First-principles data

With r²SCAN+U+rVV10, we obtain for MoTlCs2Cl6 [Fm-3m] a conduction-band density-of-states effective mass of 6.1 mₑ, a Nc at 300 K of 3.8e+20 cm⁻³, an energy separation to the next conduction band of the same spin of 0.00 eV, a hole mass of 4.8 mₑ, a hole DOS effective mass of 5.9 mₑ and an effective density of states in the valence band at 300 K of 3.6e+20 cm⁻³.
Calculations on Ta2CrZn2O8 [C2/c] with r²SCAN+U yield a conduction-band density-of-states effective mass of 3.6 mₑ, a Nc at 300 K of 1.7e+20 cm⁻³, an energy separation to the next conduction band of the same spin of 0.28 eV, a hole mass of 17 mₑ, a hole DOS effective mass of 11 mₑ and an effective density of states in the valence band at 300 K of 8.6e+20 cm⁻³.
Calculations on MnCdSrF6 [P42nm] with r²SCAN+U yield a conduction-band density-of-states effective mass of 0.34 mₑ, a Nc at 300 K of 5e+18 cm⁻³, an energy separation to the next conduction band of the same spin of 1.21 eV, an E_CBM(opposite spin) − E_CBM of 0.27 eV, a hole mass of 7.4 mₑ and a hole DOS effective mass of 13 mₑ.
Calculations on IrAgK2Cl6 [R-3] with r²SCAN+rVV10 yield a conduction-band density-of-states effective mass of 1.5 mₑ, a Nc at 300 K of 4.4e+19 cm⁻³, an energy separation to the next conduction band of 1.41 eV, a hole mass of 2.7 mₑ, a hole DOS effective mass of 5.1 mₑ and an effective density of states in the valence band at 300 K of 2.9e+20 cm⁻³.
Calculations on AcYTl2S4 [P2/m] with r²SCAN+rVV10 yield a conduction-band density-of-states effective mass of 1.9 mₑ, a Nc at 300 K of 6.7e+19 cm⁻³, an energy separation to the next conduction band of 0.03 eV, a hole mass of 0.40 mₑ, a hole DOS effective mass of 0.42 mₑ and an effective density of states in the valence band at 300 K of 6.9e+18 cm⁻³.
With r²SCAN, we obtain for K2Li3GaO4 [P21/c] a conduction-band density-of-states effective mass of 0.49 mₑ, a Nc at 300 K of 8.7e+18 cm⁻³, an energy separation to the next conduction band of 1.25 eV, a hole mass of 3.2 mₑ, a hole DOS effective mass of 5.5 mₑ and an effective density of states in the valence band at 300 K of 3.2e+20 cm⁻³.
With r²SCAN, we obtain for PmLiS2 [R-3m] a conduction-band density-of-states effective mass of 1.2 mₑ, a Nc at 300 K of 3.2e+19 cm⁻³, an energy separation to the next conduction band of 2.86 eV, a hole mass of 0.96 mₑ, a hole DOS effective mass of 2.1 mₑ and an effective density of states in the valence band at 300 K of 7.4e+19 cm⁻³.
With r²SCAN+rVV10, we obtain for Nb3SeICl6 [P3m1] a conduction-band density-of-states effective mass of 6.3 mₑ, a Nc at 300 K of 4e+20 cm⁻³, an energy separation to the next conduction band of 0.65 eV, a hole mass of 7.8 mₑ, a hole DOS effective mass of 12 mₑ and an effective density of states in the valence band at 300 K of 1e+21 cm⁻³.
With r²SCAN, we obtain for TlBH4 (thallium(I) borohydride) [Imm2] a conduction-band density-of-states effective mass of 2.5 mₑ, a Nc at 300 K of 9.7e+19 cm⁻³, an energy separation to the next conduction band of 0.37 eV, a hole mass of 0.71 mₑ, a hole DOS effective mass of 1.2 mₑ and an effective density of states in the valence band at 300 K of 3.2e+19 cm⁻³.
Calculations on NaSmSe2 [R-3m] with r²SCAN+rVV10 yield a conduction-band density-of-states effective mass of 1.2 mₑ, a Nc at 300 K of 3.5e+19 cm⁻³, an energy separation to the next conduction band of 2.43 eV, a hole mass of 1.0 mₑ, a hole DOS effective mass of 2.1 mₑ and an effective density of states in the valence band at 300 K of 7.7e+19 cm⁻³.
Calculations on C21H24O11 [P1] with r²SCAN+rVV10 yield a conduction-band density-of-states effective mass of 13 mₑ, a Nc at 300 K of 1.2e+21 cm⁻³, an energy separation to the next conduction band of 1.18 eV, a hole DOS effective mass of 23 mₑ, an effective density of states in the valence band at 300 K of 2.8e+21 cm⁻³ and a ΔE(VB1–VB2) of 0.06 eV.
Calculations on BaZnF4 (barium zinc fluoride) [I41/a] with r²SCAN yield a conduction-band density-of-states effective mass of 0.56 mₑ, a Nc at 300 K of 1.1e+19 cm⁻³, an energy separation to the next conduction band of 2.31 eV, a hole mass of 6.4 mₑ, a hole DOS effective mass of 6.8 mₑ and an effective density of states in the valence band at 300 K of 4.4e+20 cm⁻³.
With r²SCAN, we obtain for MoBeN2 [P63mc] a conduction-band density-of-states effective mass of 2.0 mₑ, a Nc at 300 K of 7.1e+19 cm⁻³, an energy separation to the next conduction band of 0.88 eV, a hole mass of 0.50 mₑ, a hole DOS effective mass of 0.49 mₑ and an effective density of states in the valence band at 300 K of 8.7e+18 cm⁻³.
Calculations on FePbCa2Cl8 [P2/m] with r²SCAN+U+rVV10 yield a conduction-band density-of-states effective mass of 19 mₑ, a Nc at 300 K of 2e+21 cm⁻³, an energy separation to the next conduction band of the same spin of 0.27 eV, a hole mass of 32 mₑ, a hole DOS effective mass of 13 mₑ and an effective density of states in the valence band at 300 K of 1.2e+21 cm⁻³.
Calculations on C3H9N9O2 [P21] with r²SCAN+rVV10 yield a conduction-band density-of-states effective mass of 11 mₑ, a Nc at 300 K of 8.8e+20 cm⁻³, an energy separation to the next conduction band of 0.00 eV, a hole mass of 18 mₑ, a hole DOS effective mass of 15 mₑ and an effective density of states in the valence band at 300 K of 1.4e+21 cm⁻³.
With r²SCAN+rVV10, we obtain for C10H18I2O4Sn [C2/c] a conduction-band density-of-states effective mass of 9.4 mₑ, a Nc at 300 K of 7.2e+20 cm⁻³, an energy separation to the next conduction band of 0.00 eV, a hole mass of 2.7 mₑ, a hole DOS effective mass of 5.9 mₑ and an effective density of states in the valence band at 300 K of 3.6e+20 cm⁻³.
Calculations on TiSiTe6 [C2/m] with r²SCAN+rVV10 yield a conduction-band density-of-states effective mass of 1.3 mₑ, a Nc at 300 K of 3.8e+19 cm⁻³, an energy separation to the next conduction band of 0.21 eV, a hole mass of 0.34 mₑ, a hole DOS effective mass of 1.3 mₑ and an effective density of states in the valence band at 300 K of 3.8e+19 cm⁻³.
With r²SCAN, we obtain for MnCa7N6 [Pbcn] a conduction-band density-of-states effective mass of 4.6 mₑ, a Nc at 300 K of 2.4e+20 cm⁻³, an energy separation to the next conduction band of the same spin of 0.00 eV, a hole mass of 7.7 mₑ, a hole DOS effective mass of 6.2 mₑ and an effective density of states in the valence band at 300 K of 3.9e+20 cm⁻³.
With r²SCAN+rVV10, we obtain for SnSbS2Cl [P21/m] a conduction-band density-of-states effective mass of 3.3 mₑ, a Nc at 300 K of 1.5e+20 cm⁻³, an energy separation to the next conduction band of 0.61 eV, a hole mass of 0.46 mₑ, a hole DOS effective mass of 2.5 mₑ and an effective density of states in the valence band at 300 K of 9.9e+19 cm⁻³.
With r²SCAN, we obtain for Ho2SrS4 [Pnma] a conduction-band density-of-states effective mass of 0.59 mₑ, a Nc at 300 K of 1.1e+19 cm⁻³, an energy separation to the next conduction band of 0.29 eV, a hole mass of 0.97 mₑ, a hole DOS effective mass of 1.4 mₑ and an effective density of states in the valence band at 300 K of 4.2e+19 cm⁻³.
With r²SCAN+rVV10, we obtain for ordered Rb0.4Na0.6Br [C2/m] a conduction-band density-of-states effective mass of 0.36 mₑ, a Nc at 300 K of 5.5e+18 cm⁻³, an energy separation to the next conduction band of 1.72 eV, a hole mass of 2.5 mₑ, a hole DOS effective mass of 3.3 mₑ and an effective density of states in the valence band at 300 K of 1.5e+20 cm⁻³.
With r²SCAN, we obtain for RhRb3O3 [Cmcm] a conduction-band density-of-states effective mass of 11 mₑ, a Nc at 300 K of 8.7e+20 cm⁻³, an energy separation to the next conduction band of 0.00 eV, a hole mass of 7.2 mₑ, a hole DOS effective mass of 8.2 mₑ and an effective density of states in the valence band at 300 K of 5.9e+20 cm⁻³.
Calculations on PtLi6Na2O6 [R-3] with r²SCAN yield a conduction-band density-of-states effective mass of 6.7 mₑ, a Nc at 300 K of 4.4e+20 cm⁻³, an energy separation to the next conduction band of 0.22 eV, a hole mass of 3.5 mₑ, a hole DOS effective mass of 8.4 mₑ and an effective density of states in the valence band at 300 K of 6.1e+20 cm⁻³.
With r²SCAN+rVV10, we obtain for Tl3O2H [C2/m] a conduction-band density-of-states effective mass of 2.3 mₑ, a Nc at 300 K of 8.5e+19 cm⁻³, an energy separation to the next conduction band of 0.51 eV, a hole mass of 1.3 mₑ, a hole DOS effective mass of 3.9 mₑ and an effective density of states in the valence band at 300 K of 2e+20 cm⁻³.
With r²SCAN+U+rVV10, we obtain for PuCo2CsBr8 [R-3] a conduction-band density-of-states effective mass of 20 mₑ, a Nc at 300 K of 2.3e+21 cm⁻³, an energy separation to the next conduction band of the same spin of 0.00 eV, a hole DOS effective mass of 19 mₑ, an effective density of states in the valence band at 300 K of 2.1e+21 cm⁻³ and a separation of the two highest valence bands in the VBM spin channel of 0.20 eV.
With r²SCAN, we obtain for LiPbPuO5 [C2/c] a conduction-band density-of-states effective mass of 7.5 mₑ, a Nc at 300 K of 5.1e+20 cm⁻³, an energy separation to the next conduction band of the same spin of 0.05 eV, a hole mass of 3.1 mₑ, a hole DOS effective mass of 5.6 mₑ and an effective density of states in the valence band at 300 K of 3.3e+20 cm⁻³.
Calculations on NaLiB4O7 (lithium sodium tetraborate) [Fdd2] with r²SCAN yield a conduction-band density-of-states effective mass of 0.65 mₑ, a Nc at 300 K of 1.3e+19 cm⁻³, an energy separation to the next conduction band of 0.96 eV, a hole mass of 8.1 mₑ, a hole DOS effective mass of 7.0 mₑ and an effective density of states in the valence band at 300 K of 4.7e+20 cm⁻³.
With r²SCAN+rVV10, we obtain for ZnLiRbBr4 [P21/m] a conduction-band density-of-states effective mass of 0.40 mₑ, a Nc at 300 K of 6.3e+18 cm⁻³, an energy separation to the next conduction band of 1.16 eV, a hole mass of 1.4 mₑ, a hole DOS effective mass of 3.0 mₑ and an effective density of states in the valence band at 300 K of 1.3e+20 cm⁻³.
Calculations on Na3CrF6 (sodium hexafluorochromate(III)) [P21/c] with r²SCAN+U yield a conduction-band density-of-states effective mass of 11 mₑ, a Nc at 300 K of 8.9e+20 cm⁻³, an energy separation to the next conduction band of the same spin of 0.00 eV, an E_CBM(opposite spin) − E_CBM of 0.81 eV, a hole mass of 27 mₑ and a hole DOS effective mass of 14 mₑ.
With r²SCAN, we obtain for Cs2TlBiF6 [Fm-3m] a conduction-band density-of-states effective mass of 1.2 mₑ, a Nc at 300 K of 3.5e+19 cm⁻³, an energy separation to the next conduction band of 0.00 eV, a hole mass of 0.42 mₑ, a hole DOS effective mass of 0.41 mₑ and an effective density of states in the valence band at 300 K of 6.6e+18 cm⁻³.
With r²SCAN, we obtain for ZnCd2O3 [Imm2] a conduction-band density-of-states effective mass of 0.071 mₑ, a Nc at 300 K of 4.8e+17 cm⁻³, a hole mass of 1.7 mₑ, a hole DOS effective mass of 2.8 mₑ, an effective density of states in the valence band at 300 K of 1.2e+20 cm⁻³ and a ΔE(VB1–VB2) of 0.00 eV.
Calculations on Sc3PrS6 [P21/m] with r²SCAN yield a conduction-band density-of-states effective mass of 0.90 mₑ, a Nc at 300 K of 2.1e+19 cm⁻³, an energy separation to the next conduction band of 0.58 eV, a hole mass of 0.66 mₑ, a hole DOS effective mass of 0.81 mₑ and an effective density of states in the valence band at 300 K of 1.8e+19 cm⁻³.